First-principles data

## Ca3 Ge4 Ir4 (space group I$\bar{4}$3m, cubic)
Ziman's formula (on r2SCAN's electron-phonon coupling, with PBEsol's spin-orbit correction) results
d ln ρ$_e$-ph/dT at T = 300 K (r2SCAN, SOC-corrected where applicable): 0.355 % per K

## Al1 Hf2 Nb1 (space group Cmcm, orthorhombic)
Ziman's formula (on r2SCAN's electron-phonon coupling, with PBEsol's spin-orbit correction) results
d ln ρ$_e$-ph/dT at T = 300 K (r2SCAN, SOC-corrected where applicable): 0.355 % per K

## ditantalum silicide (space group I4/mcm, tetragonal)
Ziman's formula (on r2SCAN's electron-phonon coupling, with PBEsol's spin-orbit correction) results
d ln ρ$_e$-ph/dT at T = 300 K (r2SCAN, SOC-corrected where applicable): 0.363 % per K

## Pt1 Y2 (space group Pnma, orthorhombic)
Ziman's formula (on r2SCAN's electron-phonon coupling, with PBEsol's spin-orbit correction) results
d ln ρ$_e$-ph/dT at T = 300 K (r2SCAN, SOC-corrected where applicable): 0.347 % per K

## cubic YSn$_3$
Ziman's formula (on r2SCAN's electron-phonon coupling, with PBEsol's spin-orbit correction) results
d ln ρ$_e$-ph/dT at T = 300 K (r2SCAN, SOC-corrected where applicable): 0.340 % per K

## Ba3Pd4Sb4 (space group C2/m)
Ziman's formula (on r2SCAN's electron-phonon coupling, with PBEsol's spin-orbit correction) results
d ln ρ$_e$-ph/dT at T = 300 K (r2SCAN, SOC-corrected where applicable): 0.343 % per K

## Th5C (space group R-3m)
Ziman's formula (on r2SCAN's electron-phonon coupling, with PBEsol's spin-orbit correction) results
d ln ρ$_e$-ph/dT at T = 300 K (r2SCAN, SOC-corrected where applicable): 0.355 % per K

## Au4 Mg1 Sc3 (space group Im$\bar{3}$m, cubic), spin-orbit: if heavy
Ziman's formula (on r2SCAN's electron-phonon coupling, with PBEsol's spin-orbit correction) results
d ln ρ$_e$-ph/dT at T = 300 K (r2SCAN, SOC-corrected where applicable): 0.338 % per K